Within r²SCAN, hexagonal LiO (P63/mmc) (+1.5% biaxial strain in the (0001) plane, other dimensions held) (remark: doubtful) is found to have a reciprocal of the direction-averaged inverse hole effective mass of 2.906 m₀.